Simulation summary

At the PBEsol on r2SCAN+rVV10 geometries level, two Sc atoms substituting for Al, paired, at the 180° domain wall on (10$\bar{1}$0) in wurtzite AlN (zigzag-type inversion domain wall (IDB*), charge 0, defect occupying (0.333, 0.667, 0) and (-0.333, 0.333, -0.5) of the non-polar reference cell, one per 93 Å² of wall) (remark: not checked against measurements) shows a defect binding energy at the domain wall, where positive values favor binding of 0.162 eV and an absolute energy difference between the two domains of 0.001 eV.

At the r2SCAN+rVV10 level, V_O at the 180° (100) domain wall in orthorhombic Pca2_1 Hf$_{0.5}$Zr$_{0.5}$O$_{2}$ (with the tetragonal pattern reversed and the polar layers in register, cations ordered in planes that alternate along c, charge +1, defect at (0.25, 0.75, 0.25) of the non-polar parent's cell, 3-fold O site, one defect per 51 Å² of wall) (remark: not checked against measurements; the wall doesn't stay at some places; the wall slides freely from some places; uncorrected for its images' field, which can attract the wall) shows a defect binding energy at the domain wall, where positive values favor binding of 0.528 eV.

At the LDA on r2SCAN+rVV10 geometries level, substitutional Y_Hf defect at the (010) 180° domain wall of Pca2_1 HfO$_{2}$ (tetragonal mode in antiphase across the wall, in-register polar layers (Pbca-like), -1 charge state, defect position (0, 0, 0) in nonpolar parent cell units, one defect every 53 Å² of wall) (remark: not checked against measurements; uncorrected for its images' field, which can attract the wall) shows a defect binding energy at the domain wall, where positive values favor binding of 0.037 eV and an absolute energy difference between the two domains of 0.000 eV.

According to LDA on r2SCAN+rVV10 geometries, substitutional Ce_Zr defect at the (010) 180° domain wall of Pca2_1 ZrO$_{2}$ (wall without tetragonal-mode reversal or polar-layer shift, one q = 0 defect per 54 Å² of wall, located at (0, 0, 0) in the non-polar parent cell) (remark: not checked against measurements) has a defect binding energy at the domain wall, where positive values favor binding of 0.323 eV and an absolute energy difference between the two domains of 0.001 eV.

At the r2SCAN+rVV10 level, a complex of substitutional manganese on the titanium site and one oxygen vacancy at a (100) 180° domain wall in tetragonal PbTiO$_{3}$ (with a and b clamped to SrTiO3, charge 0, defect at (0.5, 0.5, 0.5) and (0.5, 0.5, 0) of the non-polar parent's cell, one defect per 65 Å² of wall) (remark: not checked against measurements; the defect partly reverses its neighbours; the wall slides freely from some places; the wall is held partway through a step, so it depends on the defects' spacing) shows a defect binding energy at the domain wall, where positive values favor binding of 0.051 eV.

According to HSE06 on r2SCAN+rVV10 geometries, an Mg_Al–O_N complex at the 180° domain wall lying in the (21$\bar{3}$0) plane of wurtzite AlN (IDB* with kinks 2.5 u.c. apart, migration step = shift of the existing kinks, q = 0, r$_{1}$ = (0.333, 0.667, 0), r$_{2}$ = (-0.333, 0.333, 0) (fractional, nonpolar parent cell), A$_{wall}$ = 82 Å² per defect) (remark: not checked against measurements) has a defect binding energy at the domain wall, where positive values favor binding of 0.169 eV and an absolute energy difference between the two domains of 0.000 eV.

According to PBEsol on r2SCAN+rVV10 geometries, substitutional Al_Hf defect at the (110) 180° domain wall of Pca2_1 Hf$_{0.5}$Zr$_{0.5}$O$_{2}$ (with the tetragonal pattern reversed and the polar layers in register, cations ordered in planes that alternate along c, charge -1, defect at (0, 0, 0) of the non-polar parent's cell, one defect per 74 Å² of wall) (remark: not checked against measurements; uncorrected for its images' field, which can attract the wall) has a defect binding energy at the domain wall, where positive values favor binding of 0.064 eV and an absolute energy difference between the two domains of 0.000 eV.

According to HSE06 on r2SCAN+rVV10 geometries, an Sc_Ga–O_N complex at the 180° domain wall lying in the (10$\bar{1}$0) plane of wurtzite GaN (zigzag-type inversion domain wall (IDB*), charge +1, defect occupying (0.333, 0.667, 0) and (0.333, 0.667, -0.5) of the non-polar reference cell, one per 99 Å² of wall) (remark: not checked against measurements; uncorrected for its images' field, which can attract the wall) has a defect binding energy at the domain wall, where positive values favor binding of -0.018 eV and an absolute energy difference between the two domains of 0.298 eV.

According to LDA on r2SCAN+rVV10 geometries, substitutional Zr_Hf defect at the (010) 180° domain wall of Pca2_1 HfO$_{2}$ (tetragonal mode in antiphase across the wall, in-register polar layers (Pbca-like), 0 charge state, defect position (0, 0, 0) in nonpolar parent cell units, one defect every 53 Å² of wall) (remark: not checked against measurements) has a defect binding energy at the domain wall, where positive values favor binding of 0.001 eV and an absolute energy difference between the two domains of 0.000 eV.

According to r2SCAN+rVV10, substitutional Al_Hf defect at the (100) 180° domain wall of Pca2_1 HfO$_{2}$ (wall without tetragonal-mode reversal or polar-layer shift, one q = -1 defect per 51 Å² of wall, located at (0, 0, 0) in the non-polar parent cell) (remark: not checked against measurements; the fixed cell favours places midway through a step; uncorrected for its images' field, which can attract the wall) has a defect binding energy at the domain wall, where positive values favor binding of 0.090 eV.